Q: What does PBE+D3(BJ) give for Mo3S8W in Imm2, No. 44 (ε_[100] = +1.5%, uniaxial)?
A: The a-axis lattice constant is 3.197 Å, the b-axis lattice constant is 24.12 Å, the lattice parameter c is 5.437 Å, the density is 5.768 g/cm^3, the mean NN distance is 2.397 Å and the shortest bond length from W to its first coordination sphere is 2.395 Å.

Q: What does PBEsol give for AsGa2InSb2 in P3m1, No. 156?
A: The a-axis lattice constant is 4.315 Å, the lattice parameter c is 10.63 Å, the density is 5.548 g/cm^3 and the mean NN distance is 2.617 Å.

Task: estimate the PBEsol result for SnSi3 in Fmm2.
Answer: a-axis lattice constant 4.021 Å, b-axis lattice constant 9.614 Å, lattice parameter c 10.16 Å, density 3.432 g/cm^3, mean NN distance 2.416 Å and shortest bond length from Sn to its first coordination sphere 2.548 Å

Q: What does PBE give for MoO6V3 in R3, No. 146 (ε_[0001] = -1.2%, uniaxial) (remark: doubtful)?
A: The a-axis lattice constant is 4.883 Å, the lattice parameter c is 14.67 Å, the density is 5.670 g/cm^3, the mean NN distance is 1.972 Å, the shortest bond length from Mo to its first coordination sphere is 2.056 Å and the longest center-to-vertex distance in the Mo coordination polyhedron is 2.115 Å.

Measurements on CuGaO2 (R-3m) find a density of 6.034 g/cm³ (X-ray).
Q: What does LDA give for CuGaO2 in P3m1, No. 156?
A: The a-axis lattice constant is 3.138 Å, the lattice parameter c is 5.337 Å, the density is 6.029 g/cm^3 and the mean NN distance is 1.876 Å.

Task: estimate the PBEsol result for Ag2MgS4Si in I-4, No. 82.
Answer: a-axis lattice constant 5.606 Å, lattice parameter c 10.72 Å, density 3.907 g/cm^3, mean NN distance 2.271 Å, shortest bond length from Mg to its first coordination sphere 2.439 Å and longest center-to-vertex distance in the Mg coordination polyhedron 2.439 Å

Experimentally, unstrained Ge2Ni2Th (ThCr2Si2 type, I4/mmm) has a = 4.161, c = 9.677 Å.
Q: What does r2SCAN give for Ge2Ni2Th in I4/mmm, No. 139 (biaxially strained by +0.75% in the (001) plane)?
A: The a-axis lattice constant is 4.195 Å, the lattice parameter c is 9.598 Å, the density is 9.727 g/cm^3, the mean NN distance is 2.537 Å, the shortest bond length from Th to its first coordination sphere is 3.187 Å and the longest center-to-vertex distance in the Th coordination polyhedron is 3.514 Å.

Q: What does PBEsol give for Mo2Rh3 in P-3m1, No. 164 (under 5 GPa)?
A: The a-axis lattice constant is 2.699 Å, the lattice parameter c is 22.35 Å, the density is 11.80 g/cm^3, the mean NN distance is 2.653 Å, the shortest bond length from Mo to its first coordination sphere is 2.634 Å and the longest center-to-vertex distance in the Mo coordination polyhedron is 2.888 Å.

Q: What does PBE give for C5NbTa4 in R-3m, No. 166 (ε_[0001] = -1%, uniaxial)?
A: The a-axis lattice constant is 3.177 Å, the lattice parameter c is 38.40 Å, the density is 13.02 g/cm^3, the mean NN distance is 2.233 Å, the shortest bond length from Ta to its first coordination sphere is 2.225 Å and the longest center-to-vertex distance in the Ta coordination polyhedron is 2.240 Å.

Task: estimate the PBE result for IrNi2Ta3 in Pmma, No. 51.
Answer: a-axis lattice constant 13.37 Å, b-axis lattice constant 2.838 Å and lattice parameter c 4.757 Å

Q: What does PBEsol give for AuSbTe2 in R3m?
A: The a-axis lattice constant is 4.145 Å, the lattice parameter c is 21.29 Å, the density is 9.030 g/cm^3 and the mean NN distance is 2.870 Å.

Q: What does PBE give for AuIn2Sb2 in P-3m1, No. 164 (under 2 GPa)?
A: The a-axis lattice constant is 3.337 Å, the lattice parameter c is 25.70 Å, the density is 8.980 g/cm^3 and the mean NN distance is 3.142 Å.